Simulation summary

With r²SCAN+U, we obtain for triclinic V2MoSiO6 (P1) (at a temperature of 600 K) a phonon frequency below which 50% of the heat is carried of 91 cm-1 and a phonon frequency below which 90% of the heat is carried of 178 cm-1.
Calculations on orthorhombic Dy3GaS6 (Cmc2_1) (at a temperature of 600 K) with DFT (r2SCAN) yield a phonon frequency below which 50% of the heat is carried of 38 cm-1 and a phonon frequency below which 90% of the heat is carried of 87 cm-1.
With DFT (r2SCAN), we obtain for B2 nickel monoaluminide (at a temperature of 600 K) a phonon frequency below which 50% of the heat is carried of 105 cm-1 and a phonon frequency below which 90% of the heat is carried of 174 cm-1.
Calculations on NaBa2AgO4 (P4/mmm) (at 300 K) with DFT (r2SCAN) yield a phonon frequency below which 50% of the heat is carried of 67 cm-1 and a phonon frequency below which 90% of the heat is carried of 235 cm-1.
With DFT (r2SCAN), we obtain for tetragonal terbium orthovanadate (TbVO4) (I4_1/amd) (at a temperature of 600 K) a phonon frequency below which 50% of the heat is carried of 64 cm-1 and a phonon frequency below which 90% of the heat is carried of 234 cm-1.
Calculations on La2CoCrO6 (P21/c) (at 300 K) with r²SCAN+U yield a phonon frequency below which 50% of the heat is carried of 59 cm-1 and a phonon frequency below which 90% of the heat is carried of 257 cm-1.
Calculations on orthorhombic ZnInCrS4 (Imma) (at a temperature of 600 K) with DFT (r2SCAN) yield a phonon frequency below which 50% of the heat is carried of 42 cm-1 and a phonon frequency below which 90% of the heat is carried of 130 cm-1.
With r²SCAN+rVV10, we obtain for trigonal Mg2Ga2Te5 (P-3m1) (at a temperature of 300 K) a phonon frequency below which 50% of the heat is carried of 42 cm-1 and a phonon frequency below which 90% of the heat is carried of 76 cm-1.
Calculations on cubic TaRuAs (F-43m) (at a temperature of 300 K) with DFT (r2SCAN) yield a phonon frequency below which 50% of the heat is carried of 82 cm-1 and a phonon frequency below which 90% of the heat is carried of 170 cm-1.
Calculations on monoclinic AgZnNi2F8 (C2/m) (at a temperature of 300 K) with r²SCAN+U yield a phonon frequency below which 50% of the heat is carried of 73 cm-1 and a phonon frequency below which 90% of the heat is carried of 198 cm-1.
With DFT (r2SCAN), we obtain for tetragonal yttrium digermanate (at a temperature of 300 K) a phonon frequency below which 50% of the heat is carried of 62 cm-1 and a phonon frequency below which 90% of the heat is carried of 125 cm-1.
With r²SCAN+rVV10, we obtain for wurtzite indium monoarsenide (at a temperature of 300 K) a phonon frequency below which 50% of the heat is carried of 34 cm-1 and a phonon frequency below which 90% of the heat is carried of 76 cm-1.